Computed values

monoclinic zirconia in No. 14, Ti_Zr, charge -1, spin 1/2, about C1 symmetry, nucleus: O with 3 Zr at 2.13 to 2.23 Å and 1 Ti at 2.18 Å, 2.18 Å from the atom with the most spin | hybrid DFT (HSE06) | isotropic part of the ¹⁷O hyperfine tensor: 1.61 MHz | A_dip(¹⁷O) (A∥ = A_iso + 2A_dip): -2.07 MHz | spin density integrated over the atom's Voronoi cell: 0.014 electrons | local p-channel spin population (PAW-sphere projection): 0.001 electrons
alpha-Al2O3 in R-3c, Zn on Al's site next to a vacancy of O, charge +2, spin 1/2, about C1 symmetry, nucleus: O with 3 Al at 1.84 to 2.03 Å and 1 Zn at 2.01 Å, 2.55 Å from the atom with the most spin | r2SCAN on HSE06 geometries (remark: in a test radical the isotropic part was over 25% off the all-electron value) | isotropic part of the ¹⁷O hyperfine tensor: -31.5 MHz | A_dip(¹⁷O) (A∥ = A_iso + 2A_dip): -25.6 MHz
monoclinic HfO2 in P21/c, S on O's site next to Ti on Hf's site, charge +1, spin 1/2, on the O site with 3 Hf at a mean 2.08 Å, about C1 symmetry, nucleus: O with 3 Hf at 2.12 to 2.24 Å and 1 Ti at 2.45 Å, 2.72 Å from the atom with the most spin | PBEsol on HSE06 geometries (remark: this charge is never the stable one) | isotropic part of the ¹⁷O hyperfine tensor: -6.13 MHz | A_dip(¹⁷O) (A∥ = A_iso + 2A_dip): -5.12 MHz | ¹⁷O quadrupole coupling constant: 0.43 MHz | spin density integrated over the atom's Voronoi cell: 0.034 electrons